{"formula": "amorphous InGaZnO4 with a low mass density of 5.24 g cm⁻³", "case": "Ga atom (bonded to 4 O; 3.34 Å from the defect) at interstitial H (charge -1; as a hydroxyl; nearest metals Zn at 2.4 Å, In at 2.6 Å, In at 3.0 Å, Ga at 3.2 Å and Ga at 3.2 Å)", "xc": "r2SCAN", "remark": "not checked against measurements; a learned potential made the glass; metals trap two of the electrons, and in HSE06 such forms are almost never as stable as charge +1; includes a lasting rearrangement of the glass; without the cell's charged background, about 0.2 eV higher per unit of positive charge; with the core hole its sign may differ", "initial-state Ga 1s binding-energy shift (relative to its element's mean in the defect-free film) [eV]": 0.06, "initial-state Ga 1s binding-energy shift (relative to the same atom without the defect) [eV]": 0.12}
{"formula": "amorphous In-Ga-Zn-O (In:Ga:Zn = 1:3:6)", "case": "Ga atom (bonded to 4 O; 3.33 Å from the defect) at interstitial H (charge -1; as H on metal; nearest metals Zn at 1.6 Å, Zn at 1.6 Å, In at 2.7 Å, Zn at 3.1 Å and Zn at 3.2 Å)", "xc": "r2SCAN", "remark": "not checked against measurements; a learned potential made the glass; usually not the lowest form at this charge; includes a lasting rearrangement of the glass; without the cell's charged background, about 0.2 eV higher per unit of positive charge; with the core hole its sign may differ", "initial-state Ga 1s binding-energy shift (relative to its element's mean in the defect-free film) [eV]": -0.54, "initial-state Ga 1s binding-energy shift (relative to the same atom without the defect) [eV]": -0.28}
{"formula": "amorphous Ga-Zn oxide (Ga:Zn = 1:5)", "case": "Ga atom (bonded to 4 O; 3.73 Å from the defect) at an O vacancy holding one H (charge -1; as H on metal; the missing O was bonded to 4 Zn; nearest metals Zn at 1.4 Å, Zn at 1.6 Å, Zn at 1.8 Å, Zn at 2.2 Å and Zn at 3.6 Å)", "xc": "r2SCAN", "remark": "not checked against measurements; a learned potential made the glass; metals trap two of the electrons, and in HSE06 such forms are almost never as stable as charge +1; without the cell's charged background, about 0.2 eV higher per unit of positive charge; with the core hole its sign may differ", "initial-state Ga 1s binding-energy shift (relative to its element's mean in the defect-free film) [eV]": -0.10, "initial-state Ga 1s binding-energy shift (relative to the same atom without the defect) [eV]": -0.09}
{"formula": "amorphous In-Ga-Zn-O (In:Ga:Zn = 1:3:2)", "case": "Ga atom (with a share of the trapped electrons; neighbours O at 1.86, 1.87 and 1.89 Å; nearest metal Ga at 2.40 Å; 2.95 Å from the defect) at interstitial H (charge -1; as a hydroxyl; nearest metals Zn at 2.6 Å, In at 2.6 Å, In at 2.7 Å, Ga at 3.0 Å and Ga at 3.1 Å)", "xc": "r2SCAN", "remark": "not checked against measurements; a learned potential made the glass; metals trap two of the electrons, and in HSE06 such forms are almost never as stable as charge +1; without the cell's charged background, about 0.2 eV higher per unit of positive charge; with the core hole its sign may differ", "initial-state Ga 1s binding-energy shift (relative to its element's mean in the defect-free film) [eV]": -0.19, "initial-state Ga 1s binding-energy shift (relative to the same atom without the defect) [eV]": -0.19}
{"formula": "amorphous In-Ga oxide (In:Ga = 1:5)", "case": "Ga atom (bonded to 4 O; 2.52 Å from the defect) at interstitial H (charge -1; as a hydroxyl; nearest metals Ga at 2.5 Å, In at 2.6 Å, Ga at 2.7 Å, Ga at 3.0 Å and Ga at 3.1 Å)", "xc": "r2SCAN", "remark": "not checked against measurements; a learned potential made the glass; metals trap two of the electrons, and in HSE06 such forms are almost never as stable as charge +1; without the cell's charged background, about 0.2 eV higher per unit of positive charge; with the core hole its sign may differ", "initial-state Ga 1s binding-energy shift (relative to its element's mean in the defect-free film) [eV]": -0.58, "initial-state Ga 1s binding-energy shift (relative to the same atom without the defect) [eV]": -0.34}
{"formula": "amorphous In-Ga-Zn-O (In:Ga:Zn = 2:2:1)", "case": "Ga atom (bonded to 5 O; 3.49 Å from the defect) at interstitial H (charge -1; as a hydroxyl; nearest metals In at 2.5 Å, Zn at 2.5 Å, In at 2.9 Å, Zn at 3.0 Å and In at 3.2 Å)", "xc": "r2SCAN", "remark": "not checked against measurements; a learned potential made the glass; metals trap two of the electrons, and in HSE06 such forms are almost never as stable as charge +1; includes a lasting rearrangement of the glass; without the cell's charged background, about 0.2 eV higher per unit of positive charge; with the core hole its sign may differ", "initial-state Ga 1s binding-energy shift (relative to its element's mean in the defect-free film) [eV]": -0.46, "initial-state Ga 1s binding-energy shift (relative to the same atom without the defect) [eV]": -0.27}
{"formula": "amorphous In-Ga mixed oxide with a molar In-to-Ga ratio of 2:1", "case": "Ga atom (bonded to 5 O; 3.44 Å from the defect) at interstitial H (charge +1; as a hydroxyl; nearest metals Ga at 2.5 Å, Ga at 2.6 Å, In at 2.7 Å, In at 2.8 Å and In at 2.9 Å)", "xc": "r2SCAN", "remark": "not checked against measurements; a learned potential made the glass; without the cell's charged background, about 0.2 eV higher per unit of positive charge; with the core hole its sign may differ", "initial-state Ga 1s binding-energy shift (relative to its element's mean in the defect-free film) [eV]": -0.02, "initial-state Ga 1s binding-energy shift (relative to the same atom without the defect) [eV]": -0.01}
{"formula": "amorphous Ga-Zn mixed oxide with a molar Ga-to-Zn ratio of 5:1", "case": "Ga atom (bonded to 5 O; 3.43 Å from the defect) at an O vacancy holding one H (charge +1; as H on metal; the missing O was bonded to 3 Ga; nearest metals Ga at 1.8 Å, Ga at 2.0 Å, Ga at 2.0 Å, Zn at 3.2 Å and Ga at 3.4 Å)", "xc": "r2SCAN", "remark": "not checked against measurements; a learned potential made the glass; includes a lasting rearrangement of the glass; without the cell's charged background, about 0.2 eV higher per unit of positive charge; with the core hole its sign may differ", "initial-state Ga 1s binding-energy shift (relative to its element's mean in the defect-free film) [eV]": -0.58, "initial-state Ga 1s binding-energy shift (relative to the same atom without the defect) [eV]": -0.45}
{"formula": "amorphous In-Ga-Zn-O (In:Ga:Zn = 1:1:4)", "case": "Ga atom (with a share of the trapped electrons; neighbours O at 1.89, 1.91 and 1.94 Å; nearest metal Zn at 2.93 Å; 2.48 Å from the defect) at interstitial H (charge -1; as a hydroxyl; nearest metals Ga at 2.5 Å, In at 2.5 Å, In at 2.6 Å, In at 2.7 Å and Zn at 2.8 Å)", "xc": "r2SCAN", "remark": "not checked against measurements; a learned potential made the glass; it may ionize in a larger cell; metals trap two of the electrons, and in HSE06 such forms are almost never as stable as charge +1; includes a lasting rearrangement of the glass; without the cell's charged background, about 0.2 eV higher per unit of positive charge; with the core hole its sign may differ", "initial-state Ga 1s binding-energy shift (relative to its element's mean in the defect-free film) [eV]": -0.22, "initial-state Ga 1s binding-energy shift (relative to the same atom without the defect) [eV]": -0.16}
{"formula": "non-crystalline Ga2O3", "case": "Ga atom (bonded to 4 O; 3.52 Å from the defect) at an O vacancy holding one H (charge +1; as H on metal; the missing O was bonded to 3 Ga; nearest metals Ga at 1.7 Å, Ga at 1.9 Å, Ga at 2.5 Å, Ga at 3.1 Å and Ga at 3.5 Å)", "xc": "r2SCAN", "remark": "not checked against measurements; a learned potential made the glass; without the cell's charged background, about 0.2 eV higher per unit of positive charge; with the core hole its sign may differ", "initial-state Ga 1s binding-energy shift (relative to its element's mean in the defect-free film) [eV]": 0.49, "initial-state Ga 1s binding-energy shift (relative to the same atom without the defect) [eV]": 0.13}
{"formula": "amorphous In-Ga mixed oxide with a molar In-to-Ga ratio of 1:1", "case": "Ga atom (bonded to 4 O; 3.54 Å from the defect) at interstitial H (charge +1; as a hydroxyl; nearest metals Ga at 2.4 Å, In at 2.6 Å, Ga at 2.9 Å, In at 3.0 Å and In at 3.2 Å)", "xc": "r2SCAN", "remark": "not checked against measurements; a learned potential made the glass; without the cell's charged background, about 0.2 eV higher per unit of positive charge; with the core hole its sign may differ", "initial-state Ga 1s binding-energy shift (relative to its element's mean in the defect-free film) [eV]": -0.15, "initial-state Ga 1s binding-energy shift (relative to the same atom without the defect) [eV]": 0.06}
{"formula": "amorphous In-Ga-Zn-O (In:Ga:Zn = 4:1:1)", "case": "Ga atom (bonded to 4 O; to 6 O without the defect; 2.14 Å from the defect) at an O vacancy holding one H (charge +1; as H on metal; the missing O was bonded to 2 In, 1 Ga and 1 Zn; nearest metals In at 2.1 Å, Ga at 2.1 Å, In at 2.2 Å, Zn at 2.4 Å and Zn at 3.4 Å)", "xc": "r2SCAN", "remark": "not checked against measurements; a learned potential made the glass; without the cell's charged background, about 0.2 eV higher per unit of positive charge; with the core hole its sign may differ", "initial-state Ga 1s binding-energy shift (relative to its element's mean in the defect-free film) [eV]": 0.50, "initial-state Ga 1s binding-energy shift (relative to the same atom without the defect) [eV]": 0.64}